Computed values

We ran r²SCAN+rVV10 on a W interstitial (W_i) in orthorhombic Sb2Se3 (remark: the spin is unsure; a lower state may be missing) and found that its unpaired electrons (charge +6) is 0.0, its unpaired electrons (charge +5) is 1, its unpaired electrons (charge +4) is 2, its unpaired electrons (charge +3) is 3, its unpaired electrons (charge 0) is 0.0 and its unpaired electrons (charge -1) is 1.

When interstitial Au in zinc-blende BP (F-43m) is calculated with DFT (r2SCAN) (remark: the spin is unsure; a lower state may be missing), the unpaired electrons (charge +1) is 0.0, the unpaired electrons (charge 0) is 1, the unpaired electrons (charge -1) is 0.0 and the local moment on the Au atom (charge 0, in its PAW sphere) is 0.05 μB.

When Ge on Al's site in InAlP2 (P-4m2) is calculated with DFT (r2SCAN), the unpaired electrons (charge +1) is 0.0, the unpaired electrons (charge 0) is 1 and the unpaired electrons (charge -1) is 0.0.